PBEsol predicts that Mn3Pt4Ni (Cmmm) (+1.2% uniaxial strain along [100]) has a lattice constant a of 7.449 Å, a lattice constant b of 7.666 Å, a lattice constant c of 3.823 Å, a density of 15.27 g/cm³, a mean distance to the nearest neighbour of 2.663 Å and a shortest distance from Mn to its first shell of neighbours of 2.658 Å.
HSE06+D3(BJ) gives CaClI (C2/m) a calculated smallest direct gap of 5.307 eV.
r2SCAN predicts that Ti5NbAl2C4 (P3m1) has a volume of 12.8 Å³/atom.
HISS predicts that Au6 La2 Tl1 (P-3m1) has a calculated band gap of 0.00 eV.
PET-MAD-S 1.6 (machine-learned potential) predicts that Ag1 Hf1 Zr1 (Immm) has a bulk modulus of 101 GPa.
PBEsol gives LiTaS3 (R3c) a volume of 18.5 Å³/atom.
r2SCAN gives Co1 Ge1 Ni3 Si3 (Pm) a mean distance from the Ni site to its 10 nearest neighbours of 2.495 Å.
PBEsol+SOC gives Cu3 O4 Sr1 (Cmmm) a density of states within about 0.2 eV of the Fermi level of 0.309 states/eV per atom, a largest spin moment on one atom of 0.222 μB and a largest orbital moment on one atom, in size of 0.012 μB.
r2SCAN gives Ni2PbGa2 (P63/mmc) (on the lattice of Pt2PbGa2) an elastic constant C33 of 59.68 GPa, an elastic constant C44 of 36.72 GPa, a Poisson's ratio (Hill average) of 0.234, a longitudinal speed of sound in a polycrystal of 2.978 km/s, a transverse speed of sound in a polycrystal of 1.756 km/s and an elastic Debye temperature of 215.5 K.
HSE06+D3(BJ) gives C14N2H6SeS (P1) (at 4.5 GPa) a calculated smallest direct gap of 2.212 eV.
SG4 predicts that Ag2 Lu1 Mg1 (P4/mmm) has a volume of 19.9 Å³/atom.
PET-OMat-S (machine-learned potential) predicts that B8 Mn1 V5 (C2) (-0.5% biaxial strain in the (100) plane) has a volume of 8.3 Å³/atom.
r2SCAN gives Hf2 Sn1 (I4/mmm) (+3% biaxial strain in the (001) plane, other dimensions held) a mean distance to the nearest neighbour of 3.106 Å, a shortest distance from Sn to its first shell of neighbours of 3.106 Å and a longest distance from Sn to its first shell of neighbours of 3.773 Å.
PBEsol predicts that Li1 Pd2 Sc1 (Fm-3m) has a density of states within about 0.2 eV of the Fermi level of 0.500 states/eV per atom and a mean Fermi velocity of 5.225 10⁵ m/s.
r2SCAN gives PbTiAs2O8 (P-3) a calculated smallest direct gap of 3.231 eV.
HSE06 gives FePtSe4 (P21/c) (on the lattice of FeNiSe4) a calculated band gap of 0.00 eV.